Relaxed structures from a DFT study of the aqueous cleavage of the Si-H bond of SiH(SiH3)2-H (a cluster model of silicon) by F⁻; 6 further explicit waters

They can include metastable forms and fragments. Learned potentials proposed many of the starting structures.

The reactants' complex (1 F, 20 H, 6 O and 3 Si atoms, charge -1, singlet), relaxed in B3LYP-D4 in a continuum of water:
30
pbc="F F F"
Si 0.087 0.526 -2.682
Si -1.668 1.638 -1.59
Si -0.86 3.429 -0.307
H -2.419 0.685 -0.728
F -0.391 -0.325 1.749
O -1.059 -2.081 -0.048
O -2.382 1.247 2.385
O 1.257 -3.087 -1.065
O 1.986 0.565 1.138
O 2.92 -2.061 0.93
O 0.933 -2.319 2.98
H 1.151 0.148 -1.717
H 0.683 1.424 -3.707
H -0.395 -0.707 -3.36
H -2.614 2.163 -2.615
H -1.969 4.141 0.381
H 0.11 2.954 0.711
H -0.166 4.397 -1.199
H -1.732 -1.696 -0.628
H -0.837 -1.369 0.614
H -1.629 0.651 2.129
H -2.97 1.241 1.615
H 1.442 -2.68 -1.925
H 0.392 -2.697 -0.776
H 1.051 0.288 1.34
H 1.936 1.016 0.283
H 2.683 -1.105 0.941
H 2.387 -2.433 0.191
H 1.686 -2.362 2.352
H 0.384 -1.59 2.608

The products' complex (1 F, 20 H, 6 O and 3 Si atoms, charge -1, singlet), relaxed in B3LYP-D4 in a continuum of water:
30
pbc="F F F"
Si 0.496 -1.611 -2.793
Si -0.172 -1.336 -0.567
Si 1.331 -0.081 0.726
H 2.81 -3.262 -0.851
F -0.4 0.765 -1.463
O -2.31 0.234 2.494
O -1.149 -2.315 2.771
O -2.074 1.831 0.285
O -0.34 4.031 0.662
O -0.161 -2.904 0.168
O 0.931 2.983 -1.536
H 0.904 -3.014 -3.102
H 1.666 -0.747 -3.11
H -0.595 -1.265 -3.746
H -1.613 -1.077 -0.366
H 2.385 0.529 -0.13
H 2.035 -0.931 1.731
H 0.674 1.02 1.478
H -3.267 0.158 2.626
H -2.21 0.798 1.682
H -1.547 -1.428 2.621
H -0.813 -2.598 1.895
H -1.498 1.393 -0.393
H -1.564 2.637 0.522
H 0.207 3.87 1.446
H 0.204 3.705 -0.099
H 3.023 -2.92 -0.204
H 0.703 -3.343 0.205
H 1.87 2.783 -1.409
H 0.474 2.095 -1.543

An intermediate (1 F, 20 H, 6 O and 3 Si atoms, charge -1, singlet), relaxed in B3LYP-D4 in a continuum of water:
30
pbc="F F F"
Si 2.798 0.834 2.916
Si 0.835 -0.222 1.917
Si -0.205 1.836 1.492
H 1.635 -0.875 0.84
F -0.693 -1.155 1.082
O -2.814 -2.684 -1.931
O 2.613 0.883 -1.38
O 0.383 -0.117 -2.768
O -2.952 -0.471 -0.215
O -0.183 -2.373 -1.283
O -1.917 1.256 -2.063
H 3.921 -0.12 3.21
H 3.441 1.892 2.065
H 2.552 1.523 4.227
H 0.494 -1.002 3.137
H -1.665 1.808 1.206
H -0.004 2.761 2.645
H 0.46 2.476 0.319
H -1.839 -2.671 -1.737
H -3.132 -3.527 -1.576
H 2.693 0.246 -0.651
H 2.367 1.713 -0.942
H 1.147 0.285 -2.298
H -0.398 0.432 -2.517
H -3.053 -1.262 -0.791
H -2.157 -0.679 0.329
H -0.313 -1.978 -0.391
H 0.058 -1.598 -1.849
H -2.317 0.68 -1.36
H -1.758 2.108 -1.631
